Calculated properties

Calculations on Mn2FeB2 [P4/mbm] with DFT (r2SCAN) yield a net magnetic moment μ of 1.3 μ_B/atom.
With DFT (r2SCAN), we obtain for Ca6CoN5 [P63/mcm] a net magnetic moment μ of 0.0 μ_B/atom.
Calculations on rhombohedral F6HfNi [R-3] with r²SCAN+U yield a net magnetic moment μ of 0.0 μ_B/atom.
With r²SCAN+U, we obtain for tetragonal O6Sr2TaV [I4/m] a net magnetic moment μ of 0.0 μ_B/atom.
Calculations on Zn2GaV3O8 [R-3] with r²SCAN+U yield a net magnetic moment μ of 0.0 μ_B/atom.
With DFT (r2SCAN), we obtain for monoclinic EuF7Sn [P2_1] a net magnetic moment μ of 0.7 μ_B/atom.
Calculations on RbFeSe2 [C2/c] with r²SCAN+rVV10 yield a net magnetic moment μ of 0.0 μ_B/atom.
With r²SCAN+U, we obtain for NiSO4·H2O [C2/c] a net magnetic moment μ of 0.0 μ_B/atom.
With r²SCAN+U, we obtain for rhombohedral Bi2MgMnO6 [R3] a net magnetic moment μ of 0.0 μ_B/atom.
With r²SCAN+U, we obtain for monoclinic double perovskite strontium cobalt tungstate a net magnetic moment μ of 0.0 μ_B/atom.
Calculations on monoclinic NiO7P2Sr [P2_1/c] with r²SCAN+U yield a net magnetic moment μ of 0.0 μ_B/atom.